DFT (r2SCAN) run on MoNiB2 (molybdenum nickel boride) in Pnma finished: E_f = -0.4 eV per atom